[GGA-PBE] AgSbTe2 (R-3m), (11-20) surface, 4.3 Å film: ionization energy = 4.20 eV
[r²SCAN+D3(BJ)] Sc₄O₃Se₂S(100) (C2, monoclinic), 17.5 Å film (remark: doubtful: the cells may differ in a second way, such as a distortion that only some of them made, so their differences needn't come from the stated change): ionization energy = 4.56 eV